Computed values

crystal, space group, system, functional, remark, result
LuV0.25Cr0.75O3, Pnma, random alloy, r2SCAN+U, -, ΔH_f -3.21 eV atom⁻¹
PdSe2, C2/c, "(110) surface, ending in half a plane of Pd over Se, from the bulk band edges", HSE06 hybrid DFT, -, E_vac − E_VBM 5.59 eV
β-silicon nitride, -, H interstitial defect neighboring a H interstitial defect, PBE0, -, (2+/0) level relative to the valence band maximum 1.77 eV; (0/2-) level relative to the valence band maximum 5.42 eV
wurtzite zinc oxide, P6_3mc, missing Zn atom neighboring an In-for-Zn substitution, HSE06 hybrid DFT, -, complex binding energy (positive means attraction) for In_Zn^{•} + v_Zn^{×} -> (In_Zn–v_Zn)^{•} 0.48 eV; complex binding energy (positive means attraction) for In_Zn^{•} + v_Zn′ -> (In_Zn–v_Zn)^{×} 0.80 eV; complex binding energy (positive means attraction) for In_Zn^{•} + v_Zn′′ -> (In_Zn–v_Zn)′ 1.09 eV
trigonal BaZn3B2O6F2, P-3, "(10-10) surface, terminated by half a layer of BaZn over O, from the bulk band edges", HSE06 hybrid DFT, -, E_vac − E_VBM 7.34 eV
cubic SiC (silicon carbide), F-43m, "migration of the P interstitial, 3C, +3 charge state", HSE06 hybrid DFT, "In r2SCAN a form with the displaced host atom further from the guest, or the host further rearranged, lies up to 0.5 eV below the lowest compact form", migration barrier in all three dimensions 1.83 eV
antiperovskite BiCa3N, -, "(110) surface, terminated by half a layer of Ca over CaBiN", r2SCAN meta-GGA, -, change in distance of the outermost Ca atoms from the slab midplane on relaxation -0.42 angstrom
orthorhombic ZnMgS2, Pmc2_1, "Zn on the Mg site, at the allowed chemical potentials that minimize its formation energy", r2SCAN with HSE06 band edges, -, formation energy E_f of the defect with charge +2 for a Fermi level at the top of the valence band 0.55 eV; formation energy E_f of the defect with charge 0 for a Fermi level at the top of the valence band -0.01 eV